Formula	Space group	System	Method	Remark	Result	observed
TaWSe4	-	sheet, +2% uniaxial strain in its plane, at right angles to a shortest lattice vector	PW91	-	density of states within about 0.2 eV of the Fermi level 0.510 states/eV per atom	-
Ge4S2SeTe	Pm	under biaxial strain of -1% in the (001) plane	r²SCAN	-	computed smallest direct gap 0.835 eV	-
Ta9Co2S6	P-62m	+1.5% biaxial (0001) strain at constant perpendicular cell length	SevenNet-0 (machine-learned potential)	-	energy relative to the unstrained cell 4.991 meV/atom; mean in-plane stress, positive in tension 2.805 GPa	-
Pb2ZrTiO6	P4mm	-	PBE	-	lattice constant a 4.002 Å; lattice constant c 8.909 Å; density 7.558 g/cm³; mean distance to the nearest neighbour 2.068 Å	-
inverse trirutile Cr2WO6	P4_2/mnm	ferromagnetic	RPBE	doubtful: it includes the strain energy of another functional's geometry	energy of formation -1.95 eV/atom	-
Zn2HfSnO6	R3	-	PBE	-	computed smallest direct gap 2.511 eV	-
BaSrRu2O6	Amm2	under biaxial strain of -2.4% in the (001) plane	MACE-MPA-0 (machine-learned potential)	-	volume 12.9 Å³/atom	-
MnFe2Ni3	Pmmm	under biaxial strain of -0.75% in the (100) plane	PBEsol	-	density of states within about 0.2 eV of the Fermi level 1.083 states/eV per atom; spin polarisation near the Fermi level 29.37 %; largest spin moment on one atom 2.389 μB; energy relative to the unstrained cell 1.779 meV/atom; mean in-plane stress, positive in tension -3.534 GPa	-
K2TaNbO6	P4/mmm	P = 8 GPa	PBEsol	doubtful	hole mass (harmonic mean over directions) 1.405 m_e	-
Pd4Ni3	R-3m	+1% biaxial strain in the (0001) plane	MEAM (force field)	-	volume 13.5 Å³/atom	-
Mn2P2O7	P2_1/c	under biaxial strain of +1.6% in the (001) plane	HSE06	not the ground state	largest spin moment on one atom 4.608 μB	-
Ta4NbTiC4	C2/m	-	PET-OMat-S (machine-learned potential)	without LO-TO splitting	top optical phonon 679 cm-1	-
CdSnSTe	R3m	-	MACE-MPA-0 (machine-learned potential)	-	lowest optical phonon at the zone centre (negative if imaginary) 49.20 cm⁻¹	-
SiGe	P21/m	+1.2% biaxial strain in the (001) plane	GFN1-xTB (tight binding)	-	lowest optical phonon at the zone centre (negative if imaginary) 69.89 cm⁻¹	-
ScZrRu3Ni3	P-4m2	+1.6% strain along the [110] axis, no transverse cell relaxation	optB88-vdW	-	density of states within about 0.2 eV of the Fermi level 1.007 states/eV per atom	-
LuScTa2O8	C2	-3% biaxial strain in the (001) plane, other dimensions held	PBE	-	mean distance to the nearest neighbour 1.946 Å; shortest distance from O to its first shell of neighbours 1.862 Å; longest distance from O to its first shell of neighbours 1.962 Å	-
AlB3As4	Pmm2	P = 1 GPa	GFN1-xTB (tight binding)	-	density of states within about 0.2 eV of the Fermi level 0.145 states/eV per atom	-
ordered In0.5Ga0.5S	P-6m2	+4.5% biaxial (0001) strain at constant perpendicular cell length	MACE-MPA-0+D3(BJ) (machine-learned potential)	without LO-TO splitting	top optical phonon 294 cm-1	-
anti-CdCl2-type Cs2O	R-3m	-1.2% biaxial strain in the (0001) plane	MACE-MPA-0 (machine-learned potential)	-	energy relative to the unstrained cell 0.423 meV/atom; mean in-plane stress, positive in tension -0.342 GPa	-
NaLaTi2O6	P4/mmm	under biaxial strain of +2% in the (110) plane	r²SCAN	-	energy relative to the unstrained cell 10.06 meV/atom; mean in-plane stress, positive in tension 6.962 GPa	-
ordered ZrS1.25Se0.75	-	sheet	HSE06	-	computed smallest direct gap 1.474 eV	-
YB4	P4/mbm	-	PBE	-	computed band gap 0.00 eV	band gap 0 eV (tetragonal, a metal, no gap)
SnPtS4	-	sheet, under an in-plane biaxial strain of +1.2%	PBEsol	-	mean distance to the nearest neighbour 2.419 Å; height between the outermost atoms 2.758 Å; shortest distance from Pt to its first shell of neighbours 2.384 Å; longest distance from Pt to its first shell of neighbours 2.394 Å	-
WS2	-	sheet	PW91	-	electron affinity 3.97 eV	-
In2GaAlO6	P-6m2	-	r²SCAN	-	elastic constant C13 143.1 GPa; elastic constant C33 315.5 GPa; elastic constant C44 112.0 GPa; Poisson's ratio (Hill average) 0.307; longitudinal speed of sound in a polycrystal 7.174 km/s; transverse speed of sound in a polycrystal 3.787 km/s	-
PbB2GeO6	R-3	under biaxial strain of +3% in the (0001) plane	PBE	-	energy relative to the unstrained cell 16.15 meV/atom; mean in-plane stress, positive in tension 7.498 GPa	-
LiLa4AuO8	Cmmm	-	HSE06@PBE	-	computed smallest direct gap 3.435 eV	-
HfWO4	P4/mmm	+1.5% strain along the [001] axis, no transverse cell relaxation	PBEsol	-	computed band gap 0.00 eV	-
Ti6Co3Al7	Pmm2	P = 10 GPa	PBE	-	longest distance from Al to its first shell of neighbours 2.863 Å; change in volume -6.632 %	-
h-BN	P63/mmc	-	LDA	-	mean electron mass 0.51 m_e	-
YGa2AlP4	Cm	P = 1.5 GPa	LAK	-	computed smallest direct gap 1.871 eV	-
Mg7MnAs4	P-42m	P = 3 GPa	LDA	-	density of states within about 0.4 eV of the Fermi level 0.507 states/eV per atom; spin polarisation near the Fermi level -26.81 %; largest spin moment on one atom 3.546 μB	-